DFT results

1. CaIrO3-type Ga2O3: PBEsol energy relative to the C2/m phase 254.8 meV atom⁻¹